Simulation summary

- cubic BaTi₂Al₂₀ (Fd3̄m): r²SCAN net spin moment 0.00 μB per atom
- tetragonal NaGdO₂ (I4₁/amd): r²SCAN net spin moment 0.00 μB per atom